Computed values

Q: What does HSE06 ΔSCF on r²SCAN+rVV10 geometries give for a surface Al atom (bonded to 6 O, and to Al of the adsorbate; 3.1 Å below the adsorbate-free surface's top heavy atom) beside the adsorbed product of the step O-H* + (O)2AlEt* → (O)3Al* + C2H6 (earlier: AlEt3 monomer binds at O-H and loses Et as C2H6, then the grafted group loses Et as C2H6 to another O-H) on hydroxylated alpha-phase Al₂O₃ (0001) with 15.3 × 10¹⁴ bridging OH groups per cm² (coverage 0.73 × 10¹⁴ cm⁻²) (remark: its lab check passed, but had no case like this; its calibration, in a metal, may not carry over; the product may have lower forms)?
A: The Al 2p3/2 core ionization energy (relative to the vacuum level of the surface with no adsorbate, calibrated using one experimental peak) is 77.52 eV.